Simulation summary

Cu2Al3 in P-3m1, Cl at a vacancy of Cu near Cu on Al's site, replacing one 2d Al atom; RPBE (remark: not checked against measurements); formation energy relative to that of off-center Cl on Al's site, at the 2d Al site -0.16 eV